Computed values

gaseous AlH2(NEtMe), name: (ethylmethylamido)dihydridoaluminium by PBE0-D3(BJ)//ωB97X-D3(BJ) -> IP_vert 8.30 eV
gaseous Te(vinyl)Cl, name: chloro(vinyl)tellurium by PBE0-D3(BJ)//ωB97X-D3(BJ) (remark: not checked against measurements) -> IP_vert 8.16 eV, first adiabatic ionization energy 8.11 eV, vertical electron affinity EA_v 0.63 eV, adiabatic electron affinity 1.65 eV, anion vertical electron detachment energy (VEDE) 2.67 eV
gaseous Rh(EtCp)(CO), name: carbonyl(ethylcyclopentadienyl)rhodium by r2SCAN-D4//ωB97X-D3(BJ) (remark: not checked against measurements; a ground state's spin is unsure) -> IP_vert 6.68 eV, first adiabatic ionization energy 6.59 eV, vertical electron affinity EA_v 1.21 eV, adiabatic electron affinity 1.58 eV
gaseous Ir(C4H6), name: (butadiene)iridium by B2GP-PLYP-D3(BJ)//ωB97X-D3(BJ) (remark: not checked against measurements) -> IP_vert 6.40 eV, first adiabatic ionization energy 6.18 eV, vertical electron affinity EA_v 0.52 eV, adiabatic electron affinity 1.18 eV, anion vertical electron detachment energy (VEDE) 1.26 eV
gaseous SiH3F, name: fluorosilane by CCSD(T)//ωB97X-D3(BJ) -> IP_vert 12.86 eV
gaseous BMe, name: methylboron by B2GP-PLYP-D3(BJ)//ωB97X-D3(BJ) -> IP_vert 8.67 eV, first adiabatic ionization energy 8.61 eV
gaseous EtCOOH, name: propionic acid by B2GP-PLYP-D3(BJ)//ωB97X-D3(BJ) -> IP_vert 10.76 eV, first adiabatic ionization energy 10.36 eV
gaseous SbCl2, name: antimony dichloride by ωB97M-V//ωB97X-D3(BJ) (remark: not checked against measurements) -> IP_vert 8.43 eV, first adiabatic ionization energy 8.33 eV, vertical electron affinity EA_v 1.66 eV
gaseous Ni(EtCp)2, name: bis(ethylcyclopentadienyl)nickel by PBE0-D3(BJ)//ωB97X-D3(BJ) -> IP_vert 6.43 eV, first adiabatic ionization energy 6.10 eV
gaseous Me2S2, name: dimethyl disulfide by ωB97M-V//ωB97X-D3(BJ) -> IP_vert 8.88 eV, first adiabatic ionization energy 7.99 eV, adiabatic electron affinity 0.08 eV
gaseous OsH2, name: osmium dihydride by PBE0-D3(BJ)//ωB97X-D3(BJ) (remark: not checked against measurements) -> IP_vert 8.35 eV, first adiabatic ionization energy 8.34 eV, vertical electron affinity EA_v 0.72 eV, adiabatic electron affinity 1.24 eV, anion vertical electron detachment energy (VEDE) 2.02 eV
gaseous TeH(NMe2), name: (dimethylamido)hydridotellurium by r2SCAN-D4//ωB97X-D3(BJ) (remark: not checked against measurements) -> IP_vert 8.25 eV, first adiabatic ionization energy 7.28 eV, adiabatic electron affinity (anion is a weakly bound complex of fragments) 0.92 eV, VDE (anion optimizes to a loose complex of fragments) 2.34 eV
gaseous SnF2Cl2, name: dichlorodifluorotin by ωB97M-V//ωB97X-D3(BJ) (remark: not checked against measurements) -> IP_vert 12.74 eV, first adiabatic ionization energy 11.97 eV, vertical electron affinity EA_v 1.27 eV, adiabatic electron affinity 2.55 eV, anion vertical electron detachment energy (VEDE) 3.88 eV
gaseous Hf(NMe2)2, name: bis(dimethylamido)hafnium by r2SCAN-D4//ωB97X-D3(BJ) (remark: not checked against measurements) -> IP_vert 5.65 eV, first adiabatic ionization energy 5.44 eV
gaseous Pd(allyl)H, name: (allyl)hydridopalladium by ωB97M-V//ωB97X-D3(BJ) (remark: not checked against measurements) -> IP_vert 8.30 eV, vertical electron affinity EA_v 0.46 eV, adiabatic electron affinity 0.89 eV, anion vertical electron detachment energy (VEDE) 1.30 eV
gaseous InMe(dmae), name: (2-dimethylaminoethoxo)(methyl)indium by B2GP-PLYP-D3(BJ)//ωB97X-D3(BJ) (remark: not checked against measurements) -> IP_vert 6.47 eV, first adiabatic ionization energy 5.41 eV, vertical electron affinity EA_v 0.72 eV, adiabatic electron affinity 1.29 eV, anion vertical electron detachment energy (VEDE) 1.73 eV